Simulation summary

WGeSi (100) surface in I4mm, No. 107, 6.6 Å film
functional: WC
remark: doubtful: it includes the strain energy of another functional's geometry
surface energy: 2.59 J/m2

tantalum niobium nitride (Ta2NbN3), (10-10)-cut slab, about 9 Å thick (on the ordered crystal's own axes), with P for the outermost N
functional: DFT-LDA
work function: 5.13 eV